Computed values

We ran BEEF-vdW on tetragonal vanadyl phosphate in No. 129 (initial space group P4/n) and found that its heat of formation is -2.26 eV atom⁻¹. In experiments on VPO5 (phase not stated), the formation enthalpy is -1658.5 kJ/mol (298 K). When rhombohedral Co4Pd3 in No. 166 is calculated with r2SCAN, the heat of formation is 0.06 eV atom⁻¹. When tetragonal VCr2Mn3 in No. 123 is calculated with r2SCAN (remark: doubtful: a missing or small moment may come from starting with too little spin, or none), the heat of formation is 0.23 eV atom⁻¹. We ran LDA on monoclinic TiMo3As8 in No. 6 (remark: doubtful: it includes the strain energy of another functional's geometry) and found that its heat of formation is -0.26 eV atom⁻¹.